DFT results

r2SCAN+rVV10 run on lead(II) bromide (P3m1, no. 156), neutral Pb interstitial, 36 atoms per supercell finished: largest shift of a host atom = 1.217 Å
PBE run on RuLaSi (P4/nmm, no. 129), neutral Si interstitial, 24 atoms per supercell finished: largest shift of a host atom = 0.523 Å
PBEsol run on germanium (P-3m1, no. 164), neutral O in an interstitial position, 36 atoms per supercell finished: largest shift of a host atom = 0.413 Å
PBE+D3(BJ) run on β-zirconium nitride chloride, neutral Zr interstitial, 24 atoms per supercell finished: largest shift of a host atom = 0.136 Å
PBE run on In3GaPAs3 (Amm2, no. 38), neutral As interstitial, 32 atoms per supercell finished: largest shift of a host atom = 1.419 Å
PBEsol run on sodium orthostannate (P-1, no. 2), neutral vacant O site (site 3 of 4), 36 atoms per supercell finished: largest shift of a host atom = 0.567 Å
LDA run on TiMg2GeO6 (R3, no. 146), neutral Cu in an interstitial position, 40 atoms per supercell finished: largest shift of a host atom = 0.303 Å
PBEsol run on HfGeSi2O8 (C2, no. 5), neutral vacant O site (2-fold site), 24 atoms per supercell finished: largest shift of a host atom = 0.325 Å
PBEsol run on TaBaSbO6 (P312, no. 149), neutral O interstitial, 27 atoms per supercell finished: largest shift of a host atom = 0.521 Å
PBE run on beryllium (P63/mmc, no. 194), neutral N in an interstitial position, 36 atoms per supercell finished: largest shift of a host atom = 0.264 Å
PBEsol run on lanthanum copper oxysulfide (P4/nmm, no. 129), neutral H in an interstitial position, +1% biaxial strain in the (001) plane, 32-atom supercell finished: largest shift of a host atom = 0.352 Å
PBEsol run on ZrSiC2 (R3m), neutral O interstitial, 28-atom cell finished: largest shift of a host atom = 0.553 Å
r2SCAN run on AuPt (R-3m, no. 166), neutral Au interstitial, 32 atoms per supercell finished: largest shift of a host atom = 0.569 Å
PBEsol run on NbTi5N6 (C2/m, no. 12), neutral C in an interstitial position, 36 atoms per supercell finished: largest shift of a host atom = 1.316 Å
PBE run on AlGaNP (R3m, no. 160), neutral vacant Al site, 28 atoms per supercell finished: largest shift of a host atom = 0.778 Å
PBE run on tetragonal germanium arsenide, neutral Ge interstitial, 32 atoms per supercell finished: largest shift of a host atom = 0.560 Å